Sr2ZrTiO6 [P4/mmm] by DFT-r2SCAN -> calculated bandgap energy 2.25 eV
ordered GeI0.5Cl1.5 [P2_1/m] by r²SCAN+rVV10 -> calculated bandgap energy 2.40 eV